Compound  Space group  Case  Method  Calculated direct band gap [eV]
BaAl2Se2Te2  Cccm  +1% uniaxial strain along [100]  HSE06  3.373
La4N2S3  C2/c, #15  +3% uniaxial deformation along [010]  TASK  2.887